Computed values

formula; symmetry; theory; remark; min. phonon freq. (imag. as negative) [cm-1]; maximum phonon wavenumber [cm-1]; highest zone-center longitudinal optical phonon frequency [cm-1]
Ag2CuF4; C2/m; r2SCAN; has imaginary modes; -79; 621; 621
NaHgCl₃; Pnma, #62; r2SCAN+rVV10; has imaginary modes; -15; 346; 346